First-principles data

DFT-HSE06 predicts that a vacancy of B next to interstitial H in BN in F-43m (charge 0, spin 1, about C3v symmetry, nucleus: B with 4 N at 1.51 to 1.58 Å, 1.51 Å from the atom with the most spin, mean of 3 alike) (remark: in a test radical the isotropic part was over 25% off the all-electron value) has a boron-11 hyperfine tensor eigenvalue closest to zero of -6.24 MHz, a middle ¹¹B hyperfine tensor eigenvalue (ordered by magnitude) of -9.10 MHz, a ¹¹B hyperfine tensor eigenvalue of largest magnitude of -9.84 MHz and a core polarisation term of the ¹¹B isotropic HFCC of 0.91 MHz.